Computed values

r2SCAN+rVV10 predicts that one He atom on free-standing monolayer 1H-MoS2 with one S vacancy in the upper face (at the transition state for passing through) has a height above the sheet's mid-plane of -0.78 Å, an in-plane radial distance r from the defect center of 1.72 Å, a Bader charge on He of -0.10 e, a nearest-neighbor distance from guest He to sheet Mo of 1.77 Å, a mean outward in-plane relaxation of the nearest atoms around the opening, away from the guest of 0.13 Å and a greatest distance by which a membrane atom is displaced of 0.31 Å.
r2SCAN+rVV10 gives one Co atom on free-standing monolayer 1H-WS2 with a vacancy of one W and three of its S neighbours (cut from the upper face) (where it lands from below) (remark: this method missed its lab check) a vertical displacement from the sheet midplane, upward positive of -0.48 Å.
r2SCAN+rVV10 predicts that one Sr atom on free-standing monolayer h-BN with a 21.8° tilt boundary of pentagons and heptagons, with B-B bonds (where it lands from above) (remark: this method missed its lab check) has a vertical displacement from the sheet midplane, upward positive of 2.70 Å.
r2SCAN+rVV10 gives free-standing monolayer h-BN with a Stone-Wales defect and one adsorbed Ga atom (adatom binding site reached from the lower side) (remark: this method missed its lab check; the atom heals the defect) a vertical displacement from the sheet midplane, upward positive of -2.39 Å.
rev-vdW-DF2 predicts that one Rh atom on a free-standing trigonal-prismatic (1H) NbS<sub>2</sub> monolayer missing one S atom from its upper face (transition state for permeation through the layer) has a vertical displacement from the sheet midplane, upward positive of -0.69 Å, a Bader charge of Rh of -0.10 e, a Hirshfeld atomic spin moment, Rh of 0.00 μ_B, a N↑ − N↓ of 0 μ_B, a minimum Rh–S distance of 2.29 Å and a minimum Rh–Nb distance of 2.61 Å.
r2SCAN+rVV10 gives one chromium atom on free-standing monolayer 1H-MoSe<sub>2</sub> with oxygen in place of one selenium of the upper face (adatom binding site reached from the lower side) (remark: this method missed its lab check) a vertical displacement from the sheet midplane, upward positive of -3.32 Å.
rev-vdW-DF2 gives one Pb atom on free-standing monolayer 1H-TaS2 with one S vacancy in the upper face (at the transition state for passing through) a vertical displacement from the sheet midplane, upward positive of -1.54 Å, a Bader charge of Pb of 0.67 e, a Hirshfeld atomic spin moment, Pb of 0.00 μ_B, a N↑ − N↓ of 0 μ_B, a minimum Pb–S distance of 2.49 Å and a minimum Pb–Ta distance of 2.93 Å.
r2SCAN+rVV10 predicts that one In atom on a free-standing octahedral (1T) PtS<sub>2</sub> monolayer missing one S atom from its upper face (transition state for permeation through the layer) has a vertical displacement from the sheet midplane, upward positive of 1.01 Å, a Bader charge of In of 0.97 e, a Hirshfeld atomic spin moment, In of 0.04 μ_B, a N↑ − N↓ of 1 μ_B, a minimum In–Pt distance of 2.52 Å and an energy cost of deforming the sheet of 3.89 eV.